CsAgAsCl6 (C2), +1% uniaxial strain along [001] by GGA-PBEsol (remark: doubtful: the average over energy may be far from the value at the Fermi level itself, and can even change the other way) => density of states within about 0.2 eV of the Fermi level 0.577 states/eV per atom
AuInSn (P2/m, no. 10) by BEEF-vdW => density of states within about 0.2 eV of the Fermi level 0.410 states/eV per atom
Sb2Ga2PAs3 (Pmm2, no. 25) by MS-B86bl => density of states within about 0.2 eV of the Fermi level 0.467 states/eV per atom
ZrAgSn (I4mm, no. 107), at the lattice parameters of ZrAgAl by HISS => density of states within about 0.2 eV of the Fermi level 0.420 states/eV per atom, mean Fermi velocity 5.905 10⁵ m/s
W4GaGe (P4/mmm) by SCAN+rVV10 => density of states within about 0.2 eV of the Fermi level 0.738 states/eV per atom
Cd3Pt4Hg (I4/mmm, no. 139) by r2SCAN+SOC => density of states within about 0.2 eV of the Fermi level 0.261 states/eV per atom
HfAuCu4 (F-43m), +1% biaxial strain in the (001) plane by optB88-vdW => density of states within about 0.2 eV of the Fermi level 0.506 states/eV per atom
LaZnGa2 (R-3m, no. 166) by HSE => density of states within about 0.2 eV of the Fermi level 0.307 states/eV per atom, mean Fermi velocity 6.802 10⁵ m/s, shear modulus (Hill average) 44.87 GPa, Young's modulus (Hill average) 110.4 GPa, elastic constant C11 136.5 GPa, elastic constant C12 36.63 GPa